{"compound": "HgPb2Sn", "space_group": "Cm", "method": "vdW-DF2", "theoretical band gap [eV]": 0.00}